First-principles data

## amorphous SiO2 with 4.1 OH per nm², band of the O-H stretch of weakly hydrogen-bonded OH bonded to Si (2 modes per cell) at the reacting site after the step O-H* + O-MoCl4* → (O)2MoCl3* + HCl (earlier: MoCl5 binds at O-H and loses Cl as HCl), 1.5 nm² cell
PBEsol results
remark: one small patch, and a learned potential made the glass; the product may have lower forms
average bond length for the stretching mode: 0.983 Å

## H-saturated Si(100)-2×1 (two H per dimer, one on each Si), band of the antisymmetric C-H stretch of CH3 bonded to N (the higher in wavenumber of 2 such; 3 modes per cell) at the reacting site after the step Si-H* + HfCp(NMe2)3 → Si-Hf(C5H5)(NMe2)2* + HNMe2, 1.2 nm² cell
rev-vdW-DF2 results
remark: the product may have lower forms
average bond length for the stretching mode: 1.102 Å

## (0001) surface of β-Si3N4 bearing 6.0 NH2 and 6.0 NH per square nanometer, band of the O-C stretch of CH3 bonded to O (3 modes per cell) at the reacting site after the step N-H* + Hf(OMe)4 → N-Hf(OMe)3* + MeOH, 1.5 nm² cell
r²SCAN+rVV10 results
remark: the product may have lower forms
average bond length for the stretching mode: 1.395 Å
axial component of the bond's Cartesian interatomic force constant: 22.8 eV/Å²
relative weight of the specified vibration in the band: 67 %

## hydroxylated α-Al2O3(0001), with 15.3 bridging OH per nm², band of the O-H stretch of hydrogen-bonded OH bonded to two Al (2 modes per cell) at the reacting site before the step O-H* + MoCl5 → O-MoCl4* + HCl, 1.4 nm² cell
PBEsol results
average bond length for the stretching mode: 0.989 Å

## Ge(100)-(2×1), with one OH and one H on each dimer, and every OH on the same side of the row, band of the antisymmetric C-H stretch of CH2 bonded to C and N (2 modes per cell) at the reacting site after the step O-H* + Hf(NEtMe)4 → O-Hf(NEtMe)3* + HNEtMe, 1.3 nm² cell
rev-vdW-DF2 results
remark: the product may have lower forms
average bond length for the stretching mode: 1.113 Å

## diamond(111), with one H on each top C atom, band of the symmetric Si-C stretch of CH3 bonded to Si (one mode per cell) at the reacting site after the step C-H* + SiMe3(NMe2) → C-SiMe3* + HNMe2, 0.9 nm² cell
r²SCAN+rVV10 results
remark: the product may have lower forms
average bond length for the stretching mode: 1.897 Å
axial component of the bond's Cartesian interatomic force constant: 12.7 eV/Å²
relative weight of the specified vibration in the band: 78 %